{"formula": "low-density amorphous InGaZnO4 (4.75 g/cm³)", "case": "In atom (with a share of the trapped electrons; neighbours O at 2.11, 2.21, 2.24 and 2.25 Å; nearest metal Zn at 2.58 Å; 1.52 Å from the defect) at an O vacancy (charge 0; the missing O was bonded to 1 In, 1 Ga and 1 Zn; nearest metals In at 1.5 Å, Zn at 1.7 Å, Ga at 2.7 Å, Zn at 2.9 Å and Zn at 3.5 Å)", "xc": "r2SCAN", "remark": "a learned potential made the glass; includes a lasting rearrangement of the glass", "change in s-orbital occupation in the atomic sphere relative to the same atom in the defect-free structure": 0.13}